First-principles data

According to r²SCAN+U+rVV10, CeMnCl6 (C2/m) has a net magnetization of 0.62 μ_B/atom.
According to r²SCAN, tetragonal B$_2$FeIr$_5$Sc$_2$ (P4/mbm) has a net magnetization of 0.46 μ_B/atom.
According to r²SCAN+U, triclinic CeO$_5$Ti$_2$ (P-1) has a net magnetization of 0.00 μ_B/atom.
According to r²SCAN, orthorhombic FeLiN (Pnma) has a net magnetization of 0.00 μ_B/atom.